DFT results

We ran r2SCAN+rVV10 on the reaction H2O(g) → OH* + H* (dissociative adsorption) at the two atoms of one dimer (bare Ge and bare Ge) on bare silicon (001) wafer surface, 2×1 reconstructed (in-plane supercell area 2.36 nm²) and found that its formed O-Ge bond length in the final state (FS) is 1.79 Å and its formed H-Ge bond length in the final state (FS) is 1.53 Å.